* Sc3Ir3Rh3AlGa2 in Imm2: r2SCAN mean distance from Al to its 8 nearest neighbours 2.669 Å
* HgAl₂SnBr₄ in #12: PBEsol mean distance from Al to its 8 nearest neighbours 3.183 Å
* Ir₆Zn₃Al₂Ga in #71: r2SCAN mean distance from Al to its 8 nearest neighbours 2.598 Å